ScHo₃Li₄Te₈ in No. 164 was studied in r²SCAN+rVV10, where its incompressibility equals 37 GPa.

FeTaGe in No. 62 was studied in r2SCAN, where its incompressibility equals 185 GPa.

BiGa₃Ir₄Sr in No. 129 was studied in r2SCAN, where its incompressibility equals 91 GPa.

AlZrRu₂ in No. 225 was studied in r2SCAN, where its incompressibility equals 203 GPa.

Sc₃CsTe₄ in No. 166 was studied in r2SCAN, where its incompressibility equals 44 GPa.

Within r²SCAN+rVV10, In3Al3SiS8 in C2 is found to have an incompressibility of 32 GPa.

Within r²SCAN+U, MoHgO₄ in No. 15 is found to have an incompressibility of 73 GPa.

Within r2SCAN, In₂SiF₆ in No. 12 is found to have an incompressibility of 13 GPa.

Hf₃La₂ in No. 63 was studied in r2SCAN, where its incompressibility equals 40 GPa.

Within r²SCAN+rVV10, half-Heusler PtScSb is found to have an incompressibility of 128 GPa.

Within r2SCAN, Ni₅Co₂Si in No. 123 is found to have an incompressibility of 227 GPa.

SnGeO₄ in No. 65 was studied in r2SCAN, where its incompressibility equals 230 GPa.